TiSi2 in Cmcm, No. 63, Ag_{i} diffusion, axes a < c < b by PBEsol on r2SCAN geometries (remark: not checked against measurements) → E_m in the (010) plane 1.64 eV, upper bound on the 3D migration barrier 2.49 eV, solution energy at the highest saddle point, relative to bulk Ag 6.23 eV
wurtzite ZnO in P63mc, interstitial Fe, charge +3, 5 unpaired electrons, no free-carrier scattering, averaged over directions by HSE06 (partly with r2SCAN force constants) + T-matrix and Boltzmann transport (remark: the same calculation in r2SCAN missed its lab check on dopants that give free carriers; the defect's scattering is probably a little low; leaves out scattering by the defect's spin or reorientation) → defect concentration n_d that lowers κ_L by 10% at 300 K 3.3e+18 cm⁻³, defect concentration n_d that lowers κ_L by 50% at 300 K 5.9e+19 cm⁻³
β-Si3N4(0001) with NH2 and NH coverages of 6.0 and 6.0 nm⁻², band of the symmetric Si-Cl stretch of Cl bonded to Si (mixed with the skeletal bend at SiH bonded to two Cl and N; one mode per cell) at the reacting site after the step N-H* + SiHCl3 → N-SiHCl2* + HCl, 1.5 nm² supercell by rev-vdW-DF2 (remark: not checked against measurements; the product may have lower forms; less sure, as it couples to atoms that were held) → surface-normal component of the infrared intensity per cell 15 km/mol
first intermediate in the aqueous cleavage of the Si-Si bond of Si(OH)3-Si(GeH3)3 (a cluster model of SiGe) by F⁻, 3 further explicit waters, etchant at 1 mol/L, associative path; at this point: adduct by B3LYP-D4/C-PCM → Si–Si distance to the leaving group 2.357 Å, interatomic distance between Si and F in the new bond 1.831 Å, angle between the newly bound group and the leaving group at the reaction center 87 degrees
N at the O site near the GaN(0001) interface with Al2O3 on top, 4.6 Å into amorphous Al2O3 from interface 2 (N face, (000-1), of GaN), site bonded to 3 Al by HSE (remark: one site in one model; this method missed its lab check) → thermodynamic charge-state transition energy (+1/0) from the valence band top of GaN 0.96 eV, (+1/0) charge transition level below the CBM of GaN 2.25 eV, (+1/0) charge transition level above the a-Al2O3 VBM 1.93 eV, energy from the +1/0 transition level up to the amorphous Al2O3 CBM 3.51 eV, thermodynamic charge-state transition energy (0/-1) from the valence band top of GaN 1.71 eV, (0/-1) charge transition level below the CBM of GaN 1.50 eV
isolated Mn adatom at a close-packed step edge of V(110) by transition-state theory on RPBE with PBEsol's prefactor (remark: the same calculation in r2SCAN+rVV10 missed its lab check on barriers; functionals disagree on its spin) → ledge-diffusion hop rate per path along the step bottom at 25 °C 1.1e+09 s⁻¹, ledge-diffusion hop rate per path along the step bottom at 100 °C 5.9e+09 s⁻¹, ledge-diffusion hop rate per path along the step bottom at 250 °C 3.9e+10 s⁻¹, ledge-diffusion hop rate per path along the step bottom at 400 °C 1.1e+11 s⁻¹
W(110) with 0.9 Cl per nm² on its terrace, etch step *WCl2 + *Cl → WCl3(g) (the W is an adatom, and takes Cl from the terrace), 1.13 nm² cell by transition-state theory on rev-vdW-DF2//r2SCAN+rVV10 (remark: not checked against measurements; a higher saddle may lie on the way; the products lie above the transition state) → log10 k for crossing the barrier at 25 °C (k in s⁻¹) -9.2, log10 k for crossing the barrier at 250 °C (k in s⁻¹) 0.4, log10 k for crossing the barrier at 600 °C (k in s⁻¹) 5.5
alpha-Al2O3, platinum on the aluminum site, N↑ − N↓ equivalent to 1 μB at q = -2 and 0 μB at q = -3 by HISS (remark: one charge is never the lowest (negative U); this method missed its lab check) → ε(2−/3−) − E_v 7.00 eV, E_c − ε(2−/3−) 2.45 eV
single Mg atom adsorbed on clean InP(110) by r2SCAN+rVV10 (remark: this method missed its lab check on metal adatoms; the adatom is metastable, as it's lower once it enters or rearranges the surface) → adsorption energy relative to the free atom (negative = bound) -1.819 eV
diamond cubic Si, gold substitutional paired with a sulfur substitutional, N↑ − N↓ equivalent to 1 μB at q = 0 and 0 μB at q = -1 by DD-r2SCAN (remark: such values missed their lab check) → E_abs for electron photoemission to the conduction band from q = -1 (vertical) 0.31 eV, classical (Franck-Condon) emission energy for radiative hole capture at charge -1 0.84 eV, vertical hole photoionization energy of the defect in charge state 0 1.11 eV
surface reaction SiCl2CH2CHCH2(a) → CH2CHCH2(a) + SiCl2(a) on NiSi(010) terminated by both Ni and Si atoms (cell with b < a < c) by RPBE//rev-vdW-DF2 (remark: the saddle has no imaginary mode on a rigid slab) → forward activation barrier from the adsorbed reactant 1.20 eV
4H-SiC in P63mc, No. 186, aluminum on the silicon site paired with scandium on the silicon site, 4H polytype, charge -1, spin 1/2, on the hexagonal site of Si and the quasi-cubic site of Si, about Cs symmetry, nucleus: Si with 4 C at 1.87 to 1.89 Å, 4.5 Å from the atom with the most spin, mean of 2 alike by HSE (remark: the isotropic part lacks core polarization) → isotropic hyperfine interaction with the ²⁹Si nucleus -7.13 MHz, anisotropic ²⁹Si hyperfine constant b (A∥ = a + 2b) -2.09 MHz
Zn4SeS3 in P-43m, No. 215, cobalt on the zinc site, ordered alloy by r²SCAN → unpaired-spin count for q = +1 4, unpaired-spin count for q = 0 3, unpaired-spin count for q = -1 2, on-site magnetic moment of Co in the +1 charge state, integrated over the PAW sphere 2.63 μ_B, on-site magnetic moment of Co in the 0 charge state, integrated over the PAW sphere 2.45 μ_B, on-site magnetic moment of Co in the -1 charge state, integrated over the PAW sphere 1.83 μ_B
Al4Sb3As in P-43m, No. 215, carbon on the aluminum site, ordered alloy by HSE (remark: spin-orbit coupling matters here, and is left out; this method missed its lab check) → ε(1+/0) − E_v 0.82 eV, E_c − ε(1+/0) 0.60 eV, ε(0/1−) − E_v 1.10 eV, E_c − ε(0/1−) 0.33 eV
rutile TiO2, molybdenum on the titanium site, charge +1, spin 1/2, about Cs symmetry, nucleus: O with 1 Mo at 1.79 Å and 2 Ti at 2.15 Å, 1.79 Å from the atom with the most spin by DD-PBE0 on HSE06 geometries (remark: its structure isn't quite that of the measured centre) → isotropic hyperfine interaction with the oxygen-17 nucleus 3.94 MHz, ¹⁷O anisotropic HFCC A_aniso (A∥ = A_iso + 2A_aniso) 2.18 MHz, C_Q(¹⁷O) 0.38 MHz, local spin population from Voronoi analysis -0.021 electrons
HfO2 in Pca21, No. 29, lanthanum on the hafnium site paired with a hydrogen interstitial defect, energetically preferred configuration in each charge state by r²SCAN (remark: not checked against measurements) → ε(0/2−) − E_v 3.08 eV, ∂(ε(0/-2) − E_VBM)/∂P 5 meV/GPa, pressure coefficient of the (0/-2) transition level relative to the conduction band, as depth below the CBM 6 meV/GPa
the MnP-type PtSi(010) / 7 atomic planes of N-terminated rock-salt TiN(111) / MnP-type PtSi(010) junction, listed from the bottom up, matched at 3:13:3 surface cells, strained by up to 2.8%, each crystal's close-packed rows turned from the last one's by 1° then 1° by r²SCAN (remark: this method missed its lab check; an idealized interface; a lower structure may exist) → W_ad at the lower PtSi/TiN interface 2.22 J/m²
dissociation of adsorbed CH3CH2OH into adsorbed CH2CH2OH and H on CH2CHCHCH2-precovered Ru(0001) (2.0 CH2CHCHCH2 per nm²), 1.02 nm² surface supercell by r2SCAN+rVV10//rev-vdW-DF2 (remark: the same calculation in rev-vdW-DF2 missed its lab check on clean surfaces' barriers; any barrier to entering the layer is left out) → saddle-point energy with respect to the gaseous reactant 0.02 eV
Si2H6 on Si-terminated CoSi2(111) with 9.9 Cl atoms per nm² preadsorbed, 1.12 nm² surface supercell by RPBE//rev-vdW-DF2 (remark: the same calculation in rev-vdW-DF2 missed its lab check on clean surfaces; the surface itself rearranges; the layer has a lower arrangement that the search missed; may include a further rebuilding of the surface) → E_ads (negative if bound) 0.15 eV, adsorption energy relative to that on the clean surface (positive = destabilized) -0.04 eV
Rh(EtCp)(cod) adsorbed on Rh(111) precovered with 7.6 O per nm², 1.57 nm² cell, cod: 1,5-cyclooctadiene by optB88-vdW//rev-vdW-DF2 (remark: the same calculation in rev-vdW-DF2 missed its lab check on clean surfaces; includes a transfer of charge that depends on the cell, and is probably overstated; the layer has a lower arrangement that the search missed; the search may have missed a lower arrangement of the layer; it binds differently on the clean surface) → adsorption energy relative to that on the clean surface (positive = destabilized) -0.03 eV
surface reaction SiH2Cl2* → SiHCl2* + H* over PtSi(011), Si-terminated, axes b < a < c, with a preadsorbed Pt density of 17.7 per nm², 1.58 nm² surface supercell by harmonic transition-state theory on optB88-vdW//rev-vdW-DF2 (remark: the same calculation in rev-vdW-DF2 missed its lab check on clean surfaces' barriers; an adsorbed state may be short-lived) → log₁₀(k_−1/s⁻¹), reverse step, per site with θ = 1 for each reacting adsorbate, T = 300 °C 2.1
initially bare Mo(110), then modified (added F: 1.2 per nm²), recoil ejection of Mo from the surface, kick along the outward normal to the Mo atom, which has 10 Mo-Mo and 1 Mo-F bonds to the surface and lies 1.48 Å below the highest atom, 0.84 nm² cell at 0 K, one trajectory after a recoil of 8.21 eV by r2SCAN molecular dynamics → outward normal displacement of Mo at t = 14.31 fs 0.57 Å, outward normal displacement of Mo at t = 26.78 fs 1.01 Å, outward normal displacement of Mo at t = 43.57 fs 1.54 Å, outward normal displacement of Mo at t = 62.48 fs 2.07 Å, outward normal displacement of Mo at t = 82.1 fs 2.54 Å, outward normal displacement of Mo at t = 108.25 fs 3.05 Å
a-SiO2 with OH:Si = 1:6 (Si36O75H6 cell), reaction Si-O + CH3OH → Si-OCH3 + H-O of one molecule with one Si-O bond, minimum from a search over such bonds by r2SCAN on r2SCAN+rVV10 geometries (remark: the same calculation in r2SCAN+rVV10 missed its lab check on reaction energies; the glass is a bond-switching model) → Δ_rE relative to the infinitely separated molecule and glass, negative if exoergic -0.35 eV
polar orthorhombic (Pca21) ZrO2 with La on 3.12% of the cation sites and H on 1.56% of the anion sites, zero stress, one Zr31LaO63H SQS supercell, coherent switching path through the t-phase by r2SCAN+rVV10 → mean displacement of the anion sublattice relative to the cation sublattice 0.562 Å, effective charge per anion over the polarization reversal path -1.93 e
a-CaMgSi2O6, reaction Mg-O + NH3 → Mg-NH2 + H-O of one molecule with one Mg-O bond, at one 2.19 Å bond picked as typical, with the attacked Mg bonded to 6 O, and the leaving O to 1 Si, 2 Mg and 1 Ca at angles of 93°, 113° and 138° to the bond, at the transition state by r2SCAN+rVV10 (remark: a learned potential made the glass; other bonds change too) → imaginary vibrational frequency with the remaining glass atoms frozen 515 cm⁻¹, leaving-group distance d(Mg–O_lg) at the attacked Mg 2.98 Å, separation between the Mg under attack and the incoming molecule's N 2.16 Å, r(N_mol···H_transferred) 1.37 Å, O(leaving)–H(transferred) distance 1.15 Å
Cu3Al in Pmmn, No. 59, C at a vacancy of Cu near Cu on Al's site, with b the longer of the a and b axes by RPBE (remark: not checked against measurements) → formation energy relative to that of interstitial C next to a vacancy of Al -0.29 eV
the gas-phase protolysis SnHCl3 + H2 → SnH2Cl2 + HCl by CCSD(T)//ωB97X-D3(BJ) (remark: the same calculation in ωB97M-V missed its lab check on activation energies; its basis overbinds saddles with such heavy atoms, so the barrier is probably too low) → ΔH‡(298 K) relative to separated reactants on the singlet surface 192.1 kJ/mol
zinc-blende GaAs in F-43m, B on Ga's site next to a vacancy of As, charge +1, Cs symmetry, local vibrational mode: the 2nd highest of 3 by r²SCAN → fraction of the mode's kinetic energy localized on the defect's B atom 0.93, normalized kinetic energy distribution (KED) weight in the mode for a neighboring As atom 2.06 Å away from the defect's B 0.04, angle of the mode eigenvector to a ⟨111⟩ axis at the defect's boron atom 19 degrees
Ga vacancy point defect near the junction of InP(001) and In0.5Ga0.5As lattice-coherent with it in the plane, depth 5.2 Å in In0.5Ga0.5As from interface 1, 4 As nearest neighbours by TASK (remark: one site in one model; shallow levels aren't counted; the defect moves or rebonds away from this site) → preferred charge state in the p-type limit (Fermi level at the In0.5Ga0.5As VBM) 1 e, q (E_F at In0.5Ga0.5As CBM) -3 e
gas-phase Hhfac-elimination reaction Ir(hfac)(CO)2 + HCOOH → Ir(HCOO)(CO)2 + Hhfac, Hhfac: hexafluoroacetylacetone (enol), hfac: hexafluoroacetylacetonate by ωB97X-D3(BJ) → d(Ir-O) for the reacting bond of reactant 1 2.05 Å, Mayer bond order in reactant 1 of the Ir–O bond involved in the reaction 0.88, Hirshfeld charge of Ir in the first reactant 0.10 e, d(H–O) of the reacting bond in the second reactant 0.97 Å, H-O Mayer BO (reacting bond, reactant 2) 0.95
Al(CH3)3/NiAl(110) adsorption system (Al/Ni-terminated, 2.1 PF3/nm² preadsorbed), 0.94 nm² surface supercell by optB88-vdW//rev-vdW-DF2 (remark: the same calculation in rev-vdW-DF2 missed its lab check on clean surfaces) → E_ads (negative if bound) -0.96 eV, adsorption energy relative to that on the clean surface (positive = destabilized) -0.03 eV
a-GaZnO (Ga:Zn = 5:1), Ga atom (bonded to 4 O; 2.74 Å from the defect) at interstitial H (charge -1; as H on metal; nearest metals Ga at 1.5 Å, Zn at 2.2 Å, Ga at 2.7 Å, Ga at 3.0 Å and Ga at 3.3 Å) by r²SCAN (remark: not checked against measurements; a learned potential made the glass; usually not the lowest form at this charge; includes a lasting rearrangement of the glass; without the cell's charged background, about 0.2 eV higher per unit of positive charge; with the core hole its sign may differ) → initial-state ΔBE(Ga 1s) vs. the Ga mean in the defect-free film -0.46 eV, initial-state Ga 1s core-level binding energy shift relative to the same atom in the defect-free structure -0.41 eV